| Formula | Symmetry | Theory | Strong-absorption edge at α = 10 × 10⁴ cm⁻¹ [eV] | Reflectivity at 589 nm [%] | 589 nm refractive index | 589 nm extinction coefficient | 193 nm refractive index | 193 nm extinction coefficient |
|---|---|---|---|---|---|---|---|---|
| KAlSeS | C2 | r2SCAN | 4.655 | 12.04 | 2.063 | 0.000 | 2.535 | 1.272 |
| Ir$_{4}$BiSb$_{3}$Se$_{4}$ | R3 | HSEsol | 2.097 | 45.85 | 5.148 | 0.481 | 1.808 | 2.574 |
| ordered MgAs$_{0.5}$Sb$_{1.5}$ | Cmc2$_{1}$ | r2SCAN | 0.860 | 30.65 | 3.177 | 0.936 | 1.353 | 2.250 |
| Cs3RbLi2Sb2 | Pm | PBE0 | 2.760 | 20.87 | 2.682 | 0.002 | 1.096 | 1.046 |
| Zn2SnSe4 | P-42m | HSEsol | 2.660 | 23.20 | 2.847 | 0.173 | 2.285 | 1.778 |
| BaYAuTe$_{3}$ | Cmcm | r2SCAN | 2.440 | 32.20 | 3.607 | 0.240 | 1.727 | 1.815 |
| SrMgCuF8 | Cm | HSE06 | 2.214 | 23.04 | 2.833 | 0.178 | 0.892 | 0.086 |
| SnGeO$_{3}$ | R$\bar{3}$ | LDA | 2.953 | 17.19 | 2.417 | 0.000 | 2.068 | 0.805 |
| SrGaTaO$_{5}$ | C2/c | HSE06 | 6.021 | 9.475 | 1.889 | 0.000 | 2.877 | 0.668 |
| CsRb$_{2}$Na$_{15}$As$_{6}$ | P31m | TASK | 2.793 | 17.55 | 2.429 | 0.163 | 1.579 | 1.385 |
| NaAgF2 | P63/mmc | PBEsol | 4.007 | 8.393 | 1.815 | 0.036 | 1.592 | 0.764 |
| BaTeS$_{3}$ | Pnma | r2SCAN | 2.498 | 28.59 | 3.298 | 0.000 | 2.270 | 1.665 |
| RbCsAu$_{4}$P$_{2}$ | F222 | HSE06 | 2.008 | 36.81 | 3.915 | 0.792 | 1.428 | 1.057 |
| TeSO$_{4}$ | Ima2 | r2SCAN | 3.823 | 13.46 | 2.159 | 0.000 | 1.845 | 1.031 |
| AgLiCdSiSe4 | I-4 | MGGAC | 3.423 | 17.67 | 2.451 | 0.000 | 2.226 | 1.353 |
| BaLuAgS$_{3}$ | Cmcm | r2SCAN | 3.599 | 21.54 | 2.732 | 0.005 | 2.153 | 1.532 |